DFT results

Calculations on the orthorhombic I titanium dioxide(0 1 0) surface with r2SCAN yield an ionization potential of 8.77 eV. Measurements on TiO2 (phase not stated) find an ionisation energy of 7.3 eV.
Calculations on rutile-type zirconium dioxide with r2SCAN yield a shear elastic modulus of 99 GPa and a Young's modulus E of 257 GPa. When ZrO2 (baddeleyite, P21/c) is measured, the shear modulus is 97 GPa. When ZrO2 (phase not stated) is measured, the Young's modulus is 210 GPa (ceramic, sintered).
With a learned potential, on slabs that it relaxed and DFT didn't, we obtain for CsLiBeGeP4 (I-4) (face: (0 0 1)) a ⟨γ⟩_Wulff (MLIP-relaxed slabs, not DFT-relaxed) of 0.62 J m-2, a Wulff area fraction of the main facet family from slabs relaxed with a machine-learning potential but not with DFT of 61 %, an equilibrium morphology flatness from MLFF-optimised slabs without DFT re-optimisation of 1.22, an equilibrium crystal shape (ECS) elongation from MLFF-relaxed slabs without DFT relaxation of 1, a sphericity Ψ of the Wulff construction from slabs optimized with a machine-learned interatomic potential and not with DFT of 0.93 and an area fraction of {001} facets in the Wulff shape (MLIP-relaxed slabs, no DFT relaxation) of 0.00 %.
Calculations on YAsO4 (yttrium arsenate) (Cmcm) with r2SCAN yield a magnetic moment per atom of 0.00 Bohr magnetons per atom.
With r²SCAN+rVV10, we obtain for the Cs4ZnSe3(2 1 1) surface (P2_13) a surface energy σ of 0.32 J m-2.
Calculations on CaLaTe2 (P4/mmm) with r²SCAN+rVV10 yield a magnetic moment per atom of 0.00 Bohr magnetons per atom.
With r²SCAN+rVV10, we obtain for InP (indium phosphide) (P4_2/mnm) a formation energy of -0.27 eV atom⁻¹. Measurements on InP (F-43m) find a formation enthalpy of -88.7 kJ/mol (298 K).
With r2SCAN, we obtain for ErPt3Ga2 (P6_3/mmc) (remark: 4f moments left out) a magnetic moment per atom of 0.00 Bohr magnetons per atom.